Calculated properties

We ran hybrid DFT (HSE06) on SnCoLi₂O₄ in C2 and found that its computed E_gap is 2.89 eV.

We ran hybrid DFT (HSE06) on ScP5 in P21/m and found that its computed E_gap is 0.78 eV.

We ran DFT (r2SCAN) on Sc8Ge3Te4Se in R-3m and found that its computed E_gap is 0.00 eV.

We ran r2SCAN+rVV10 on RbFrTe in Pnma and found that its computed E_gap is 2.17 eV.

We ran hybrid DFT (HSE06) on Mn₅LaSr₄O₁₃ in P2/m and found that its computed E_gap is 0.00 eV.

We ran DFT (r2SCAN) on AuRhLa₃ in Cmcm and found that its computed E_gap is 0.00 eV.

We ran hybrid DFT (HSE06) on Ca2P2Se6 in R-3 and found that its computed E_gap is 3.25 eV.

When Er₂Se₃O₉ in P-1 is calculated with hybrid DFT (HSE06) (remark: 4f levels left out), the computed E_gap is 5.50 eV.

When VZnAgO₄ in I-4 is calculated with hybrid DFT (HSE06), the computed E_gap is 3.77 eV.

When NiBeGe₂O₆ in C2/c is calculated with hybrid DFT (HSE06), the computed E_gap is 4.82 eV.

When UY₃Li₃Se₈ in R-3m is calculated with hybrid DFT (HSE06), the computed E_gap is 2.28 eV.

When Ga₂MnCl₄ in Pbam is calculated with r2SCAN+U+rVV10, the computed E_gap is 2.72 eV.

When AgRbSO₄ in P31c is calculated with hybrid DFT (HSE06), the computed E_gap is 4.55 eV.

When RbGdTe2O8 in C2/c is calculated with DFT (r2SCAN), the computed E_gap is 2.75 eV.

When SnGe in P6₃mc is calculated with DFT (r2SCAN), the computed E_gap is 0.00 eV.

We ran hybrid DFT (HSE06) on Rb3NaCo2Cl8 in P-3m1 and found that its computed E_gap is 4.57 eV.